Simulation summary

LDA predicts that a nanosheet of MoReS<sub>4</sub> has a density of states N(E) averaged over approximately E<sub>F</sub> ± 0.2 eV of 0.478 states/eV per atom.
PBEsol gives IrRu<sub>3</sub> (Pm-3m) a density of states N(E) averaged over approximately E<sub>F</sub> ± 0.2 eV of 0.914 states/eV per atom and a Fermi velocity averaged over the Fermi surface of 6.676 10⁵ m/s.
PBEsol gives Al<sub>2</sub>NP (P-4m2) (remark: doubtful) a density of states N(E) averaged over approximately E<sub>F</sub> ± 0.2 eV of 0.089 states/eV per atom.
rev-vdW-DF2 predicts that ZrTi3NbN5 (I4mm) has a density of states N(E) averaged over approximately E<sub>F</sub> ± 0.2 eV of 0.386 states/eV per atom.